Calculated properties

Task: estimate the HSE06+SOC result for hole carriers in LuHCl in R-3m.
Answer: Seebeck coefficient at 900 K and a carrier concentration of 1e+18 cm⁻³ -32 uV/K, Seebeck coefficient at 900 K and a carrier concentration of 1e+19 cm⁻³ -31 uV/K, Seebeck coefficient at 900 K and a carrier concentration of 1e+20 cm⁻³ -28 uV/K and Seebeck coefficient at 900 K and a carrier concentration of 1e+21 cm⁻³ 15 uV/K

Task: estimate the HSE06+SOC result for negative charge carriers (e⁻) in Ba2RhTeO6 in R-3m.
Answer: Seebeck coefficient at 900 K and a carrier concentration of 1e+18 cm⁻³ -771 uV/K, Seebeck coefficient at 900 K and a carrier concentration of 1e+19 cm⁻³ -581 uV/K, Seebeck coefficient at 900 K and a carrier concentration of 1e+20 cm⁻³ -383 uV/K and Seebeck coefficient at 900 K and a carrier concentration of 1e+21 cm⁻³ -188 uV/K

Task: estimate the HSE06+SOC result for hole carriers in ordered Ba0.5Sr0.5TiN2 in P4mm.
Answer: Seebeck coefficient at 900 K and a carrier concentration of 1e+18 cm⁻³ 800 uV/K, Seebeck coefficient at 900 K and a carrier concentration of 1e+19 cm⁻³ 601 uV/K, Seebeck coefficient at 900 K and a carrier concentration of 1e+20 cm⁻³ 403 uV/K and Seebeck coefficient at 900 K and a carrier concentration of 1e+21 cm⁻³ 209 uV/K

Task: estimate the r2SCAN+SOC result for negative charge carriers (e⁻) in HfZrON2 in I4mm.
Answer: Seebeck coefficient at 900 K and a carrier concentration of 1e+18 cm⁻³ -603 uV/K, Seebeck coefficient at 900 K and a carrier concentration of 1e+19 cm⁻³ -405 uV/K, Seebeck coefficient at 900 K and a carrier concentration of 1e+20 cm⁻³ -208 uV/K and Seebeck coefficient at 900 K and a carrier concentration of 1e+21 cm⁻³ -45 uV/K

Q: What does HSE06+SOC give for hole carriers in monoclinic BaBiO3 in C2/m?
A: The Seebeck coefficient at 900 K and a carrier concentration of 1e+18 cm⁻³ is -52 uV/K, the Seebeck coefficient at 900 K and a carrier concentration of 1e+19 cm⁻³ is 359 uV/K, the Seebeck coefficient at 900 K and a carrier concentration of 1e+20 cm⁻³ is 324 uV/K and the Seebeck coefficient at 900 K and a carrier concentration of 1e+21 cm⁻³ is 129 uV/K.

Q: What does r2SCAN+SOC give for negative charge carriers (e⁻) in Cs2Zn3S4 in Ibam?
A: The Seebeck coefficient at 900 K and a carrier concentration of 1e+18 cm⁻³ is -598 uV/K, the Seebeck coefficient at 900 K and a carrier concentration of 1e+19 cm⁻³ is -402 uV/K, the Seebeck coefficient at 900 K and a carrier concentration of 1e+20 cm⁻³ is -218 uV/K and the Seebeck coefficient at 900 K and a carrier concentration of 1e+21 cm⁻³ is -85 uV/K.

Q: What does HSE06+SOC give for hole carriers in ordered Ba0.5Ca0.5Al2O4 in Imm2 (remark: The holes are so heavy that they may hop rather than move in bands, which the calculation assumes)?
A: The Seebeck coefficient at 900 K and a carrier concentration of 1e+18 cm⁻³ is 851 uV/K, the Seebeck coefficient at 900 K and a carrier concentration of 1e+19 cm⁻³ is 653 uV/K, the Seebeck coefficient at 900 K and a carrier concentration of 1e+20 cm⁻³ is 454 uV/K and the Seebeck coefficient at 900 K and a carrier concentration of 1e+21 cm⁻³ is 257 uV/K.

Q: What does r2SCAN+SOC give for negative charge carriers (e⁻) in Bi3AsS3 in P21/m (remark: The undoped crystal's own electrons and holes change the coefficient by 10 μV/K or more up to 10¹⁹ per cm³ at 300 K, up to 10¹⁹ at 600 K and up to 10²⁰ at 900 K, and the second set's often at heavier doping and lower temperature too. Those values, of which some even have their sign reversed, hang on the gap, and on giving electrons and holes the same relaxation time. r2SCAN usually makes a gap too narrow. HSE06 gives these bands a gap of 0.05 eV)?
A: The Seebeck coefficient at 900 K and a carrier concentration of 1e+18 cm⁻³ is 2 uV/K, the Seebeck coefficient at 900 K and a carrier concentration of 1e+19 cm⁻³ is -18 uV/K, the Seebeck coefficient at 900 K and a carrier concentration of 1e+20 cm⁻³ is -131 uV/K and the Seebeck coefficient at 900 K and a carrier concentration of 1e+21 cm⁻³ is -73 uV/K.

Task: estimate the HSE06+SOC result for hole carriers in pyrite-type PdSb2.
Answer: Seebeck coefficient at 900 K and a carrier concentration of 1e+18 cm⁻³ 30 uV/K, Seebeck coefficient at 900 K and a carrier concentration of 1e+19 cm⁻³ 30 uV/K, Seebeck coefficient at 900 K and a carrier concentration of 1e+20 cm⁻³ 31 uV/K and Seebeck coefficient at 900 K and a carrier concentration of 1e+21 cm⁻³ 33 uV/K

Task: estimate the HSE06+SOC result for holes in NaBaPdH3 in P63/mmc.
Answer: Seebeck coefficient at 900 K and a carrier concentration of 1e+18 cm⁻³ 696 uV/K, Seebeck coefficient at 900 K and a carrier concentration of 1e+19 cm⁻³ 498 uV/K, Seebeck coefficient at 900 K and a carrier concentration of 1e+20 cm⁻³ 301 uV/K and Seebeck coefficient at 900 K and a carrier concentration of 1e+21 cm⁻³ 119 uV/K

Task: estimate the r2SCAN+SOC result for negative charge carriers (e⁻) in Ba5As2O2 in Ima2.
Answer: Seebeck coefficient at 900 K and a carrier concentration of 1e+18 cm⁻³ -574 uV/K, Seebeck coefficient at 900 K and a carrier concentration of 1e+19 cm⁻³ -380 uV/K, Seebeck coefficient at 900 K and a carrier concentration of 1e+20 cm⁻³ -210 uV/K and Seebeck coefficient at 900 K and a carrier concentration of 1e+21 cm⁻³ -93 uV/K

Q: What does HSE06+SOC give for hole carriers in CsCl-type RuSi?
A: The Seebeck coefficient at 900 K and a carrier concentration of 1e+18 cm⁻³ is -14 uV/K, the Seebeck coefficient at 900 K and a carrier concentration of 1e+19 cm⁻³ is -14 uV/K, the Seebeck coefficient at 900 K and a carrier concentration of 1e+20 cm⁻³ is -14 uV/K and the Seebeck coefficient at 900 K and a carrier concentration of 1e+21 cm⁻³ is -10 uV/K.

Q: What does r2SCAN+SOC give for negative charge carriers (e⁻) in RuSbP in Pmn21 (remark: The undoped crystal's own electrons and holes change the coefficient by 10 μV/K or more up to 10¹⁸ per cm³ at 300 K, up to 10²⁰ at 600 K and up to 10²⁰ at 900 K, and the second set's often at heavier doping and lower temperature too. Those values hang on the gap, and on giving electrons and holes the same relaxation time. r2SCAN usually makes a gap too narrow. HSE06 gives these bands a gap of 0.61 eV)?
A: The Seebeck coefficient at 900 K and a carrier concentration of 1e+18 cm⁻³ is -4 uV/K, the Seebeck coefficient at 900 K and a carrier concentration of 1e+19 cm⁻³ is -28 uV/K, the Seebeck coefficient at 900 K and a carrier concentration of 1e+20 cm⁻³ is -181 uV/K and the Seebeck coefficient at 900 K and a carrier concentration of 1e+21 cm⁻³ is -136 uV/K.

Task: estimate the r2SCAN+SOC result for negative charge carriers (e⁻) in Cu3AsS4 in P-43m (remark: The undoped crystal's own electrons and holes change the coefficient by 10 μV/K or more up to 10²¹ per cm³ at 300 K, up to 10²¹ at 600 K and up to 10²¹ at 900 K, and the second set's often at heavier doping and lower temperature too. Those values, of which some even have their sign reversed, hang on the overlap, and on giving electrons and holes the same relaxation time. r2SCAN can close a real gap. HSE06 gives these bands no gap).
Answer: Seebeck coefficient at 900 K and a carrier concentration of 1e+18 cm⁻³ 43 uV/K, Seebeck coefficient at 900 K and a carrier concentration of 1e+19 cm⁻³ 43 uV/K, Seebeck coefficient at 900 K and a carrier concentration of 1e+20 cm⁻³ 42 uV/K and Seebeck coefficient at 900 K and a carrier concentration of 1e+21 cm⁻³ 22 uV/K

Q: What does HSE06+SOC give for hole carriers in ordered Ga0.5Al0.5Sb in I-42d?
A: The Seebeck coefficient at 900 K and a carrier concentration of 1e+18 cm⁻³ is 569 uV/K, the Seebeck coefficient at 900 K and a carrier concentration of 1e+19 cm⁻³ is 374 uV/K, the Seebeck coefficient at 900 K and a carrier concentration of 1e+20 cm⁻³ is 193 uV/K and the Seebeck coefficient at 900 K and a carrier concentration of 1e+21 cm⁻³ is 78 uV/K.

Q: What does HSE06+SOC give for negative charge carriers (e⁻) in Ag2ZnSiS4 in Pc?
A: The Seebeck coefficient at 900 K and a carrier concentration of 1e+18 cm⁻³ is -451 uV/K, the Seebeck coefficient at 900 K and a carrier concentration of 1e+19 cm⁻³ is -258 uV/K and the Seebeck coefficient at 900 K and a carrier concentration of 1e+20 cm⁻³ is -97 uV/K.

Q: What does HSE06+SOC give for negative charge carriers (e⁻) in SrTe2F10 in C2/c?
A: The Seebeck coefficient at 900 K and a carrier concentration of 1e+18 cm⁻³ is -712 uV/K, the Seebeck coefficient at 900 K and a carrier concentration of 1e+19 cm⁻³ is -514 uV/K, the Seebeck coefficient at 900 K and a carrier concentration of 1e+20 cm⁻³ is -316 uV/K and the Seebeck coefficient at 900 K and a carrier concentration of 1e+21 cm⁻³ is -126 uV/K.

Q: What does HSE06+SOC give for negative charge carriers (e⁻) in hexagonal ZnIn2S4 in P-3m1?
A: The Seebeck coefficient at 900 K and a carrier concentration of 1e+18 cm⁻³ is -445 uV/K, the Seebeck coefficient at 900 K and a carrier concentration of 1e+19 cm⁻³ is -260 uV/K and the Seebeck coefficient at 900 K and a carrier concentration of 1e+20 cm⁻³ is -82 uV/K.

Q: What does r2SCAN+SOC give for negative charge carriers (e⁻) in SrAg2F8 in I422?
A: The Seebeck coefficient at 900 K and a carrier concentration of 1e+18 cm⁻³ is -829 uV/K, the Seebeck coefficient at 900 K and a carrier concentration of 1e+19 cm⁻³ is -630 uV/K, the Seebeck coefficient at 900 K and a carrier concentration of 1e+20 cm⁻³ is -432 uV/K and the Seebeck coefficient at 900 K and a carrier concentration of 1e+21 cm⁻³ is -233 uV/K.

Task: estimate the HSE06+SOC result for hole carriers in Sr3Se2S in P-3m1.
Answer: Seebeck coefficient at 900 K and a carrier concentration of 1e+18 cm⁻³ 654 uV/K, Seebeck coefficient at 900 K and a carrier concentration of 1e+19 cm⁻³ 456 uV/K, Seebeck coefficient at 900 K and a carrier concentration of 1e+20 cm⁻³ 264 uV/K and Seebeck coefficient at 900 K and a carrier concentration of 1e+21 cm⁻³ 109 uV/K

Task: estimate the r2SCAN+SOC result for hole carriers in Tm2Si2O7 in C2/m.
Answer: Seebeck coefficient at 900 K and a carrier concentration of 1e+18 cm⁻³ 848 uV/K, Seebeck coefficient at 900 K and a carrier concentration of 1e+19 cm⁻³ 650 uV/K, Seebeck coefficient at 900 K and a carrier concentration of 1e+20 cm⁻³ 452 uV/K and Seebeck coefficient at 900 K and a carrier concentration of 1e+21 cm⁻³ 257 uV/K

Q: What does r2SCAN+SOC give for electrons in Ca5Ta4O15 in P-3m1?
A: The Seebeck coefficient at 900 K and a carrier concentration of 1e+18 cm⁻³ is -731 uV/K, the Seebeck coefficient at 900 K and a carrier concentration of 1e+19 cm⁻³ is -533 uV/K, the Seebeck coefficient at 900 K and a carrier concentration of 1e+20 cm⁻³ is -338 uV/K and the Seebeck coefficient at 900 K and a carrier concentration of 1e+21 cm⁻³ is -160 uV/K.

Task: estimate the HSE06+SOC result for negative charge carriers (e⁻) in BiSe2 in C2/m.
Answer: Seebeck coefficient at 900 K and a carrier concentration of 1e+18 cm⁻³ -269 uV/K, Seebeck coefficient at 900 K and a carrier concentration of 1e+19 cm⁻³ -379 uV/K, Seebeck coefficient at 900 K and a carrier concentration of 1e+20 cm⁻³ -220 uV/K and Seebeck coefficient at 900 K and a carrier concentration of 1e+21 cm⁻³ -79 uV/K

Task: estimate the HSE06+SOC result for hole carriers in GeSi2O6 in C2/c.
Answer: Seebeck coefficient at 900 K and a carrier concentration of 1e+18 cm⁻³ 804 uV/K, Seebeck coefficient at 900 K and a carrier concentration of 1e+19 cm⁻³ 606 uV/K, Seebeck coefficient at 900 K and a carrier concentration of 1e+20 cm⁻³ 409 uV/K and Seebeck coefficient at 900 K and a carrier concentration of 1e+21 cm⁻³ 217 uV/K

Task: estimate the r2SCAN+SOC result for negative charge carriers (e⁻) in AgCuZnGeTe4 in I-4 (remark: The undoped crystal's own electrons and holes change the coefficient by 10 μV/K or more up to 10²⁰ per cm³ at 300 K, up to 10²⁰ at 600 K and up to 10²⁰ at 900 K, and the second set's often at heavier doping and lower temperature too. Those values hang on the overlap, and on giving electrons and holes the same relaxation time. r2SCAN can close a real gap. HSE06 gives these bands a gap of 0.19 eV).
Answer: Seebeck coefficient at 900 K and a carrier concentration of 1e+18 cm⁻³ -9 uV/K, Seebeck coefficient at 900 K and a carrier concentration of 1e+19 cm⁻³ -12 uV/K, Seebeck coefficient at 900 K and a carrier concentration of 1e+20 cm⁻³ -42 uV/K and Seebeck coefficient at 900 K and a carrier concentration of 1e+21 cm⁻³ -71 uV/K

Task: estimate the HSE06+SOC result for negative charge carriers (e⁻) in RbInTe2 in I4/mcm.
Answer: Seebeck coefficient at 900 K and a carrier concentration of 1e+18 cm⁻³ -568 uV/K, Seebeck coefficient at 900 K and a carrier concentration of 1e+19 cm⁻³ -374 uV/K, Seebeck coefficient at 900 K and a carrier concentration of 1e+20 cm⁻³ -208 uV/K and Seebeck coefficient at 900 K and a carrier concentration of 1e+21 cm⁻³ -87 uV/K

Q: What does HSE06+SOC give for holes in Tl3BSe3 in P21/m?
A: The Seebeck coefficient at 900 K and a carrier concentration of 1e+18 cm⁻³ is 588 uV/K, the Seebeck coefficient at 900 K and a carrier concentration of 1e+19 cm⁻³ is 409 uV/K, the Seebeck coefficient at 900 K and a carrier concentration of 1e+20 cm⁻³ is 219 uV/K and the Seebeck coefficient at 900 K and a carrier concentration of 1e+21 cm⁻³ is 81 uV/K.

Task: estimate the r2SCAN+SOC result for hole carriers in BaIn2O4 in Pnma (remark: The holes are so heavy that they may hop rather than move in bands, which the calculation assumes).
Answer: Seebeck coefficient at 900 K and a carrier concentration of 1e+18 cm⁻³ 874 uV/K, Seebeck coefficient at 900 K and a carrier concentration of 1e+19 cm⁻³ 675 uV/K, Seebeck coefficient at 900 K and a carrier concentration of 1e+20 cm⁻³ 477 uV/K and Seebeck coefficient at 900 K and a carrier concentration of 1e+21 cm⁻³ 279 uV/K

Q: What does HSE06+SOC give for negative charge carriers (e⁻) in Lu4Hf3O12 in P-1?
A: The Seebeck coefficient at 900 K and a carrier concentration of 1e+18 cm⁻³ is -694 uV/K, the Seebeck coefficient at 900 K and a carrier concentration of 1e+19 cm⁻³ is -496 uV/K, the Seebeck coefficient at 900 K and a carrier concentration of 1e+20 cm⁻³ is -302 uV/K and the Seebeck coefficient at 900 K and a carrier concentration of 1e+21 cm⁻³ is -125 uV/K.

Q: What does HSE06+SOC give for negative charge carriers (e⁻) in ordered CuIn0.5Ga0.5S2 in I-4?
A: The Seebeck coefficient at 900 K and a carrier concentration of 1e+18 cm⁻³ is -422 uV/K, the Seebeck coefficient at 900 K and a carrier concentration of 1e+19 cm⁻³ is -232 uV/K and the Seebeck coefficient at 900 K and a carrier concentration of 1e+20 cm⁻³ is -86 uV/K.

Q: What does r2SCAN+SOC give for negative charge carriers (e⁻) in TlHCO2 in Pnna?
A: The Seebeck coefficient at 900 K and a carrier concentration of 1e+18 cm⁻³ is -693 uV/K, the Seebeck coefficient at 900 K and a carrier concentration of 1e+19 cm⁻³ is -496 uV/K, the Seebeck coefficient at 900 K and a carrier concentration of 1e+20 cm⁻³ is -303 uV/K and the Seebeck coefficient at 900 K and a carrier concentration of 1e+21 cm⁻³ is -137 uV/K.

Q: What does HSE06+SOC give for hole carriers in tetragonal YOF?
A: The Seebeck coefficient at 900 K and a carrier concentration of 1e+18 cm⁻³ is 867 uV/K, the Seebeck coefficient at 900 K and a carrier concentration of 1e+19 cm⁻³ is 669 uV/K, the Seebeck coefficient at 900 K and a carrier concentration of 1e+20 cm⁻³ is 470 uV/K and the Seebeck coefficient at 900 K and a carrier concentration of 1e+21 cm⁻³ is 272 uV/K.